DFT results

PBEsol run on Cs2FCl (P4/mbm), on the lattice of Cs2FBr finished: computed minimum vertical band gap = 4.358 eV
rSCAN run on InAlPAs (No. 156), uniaxial [11-20] strain of +3% finished: computed minimum vertical band gap = 0.954 eV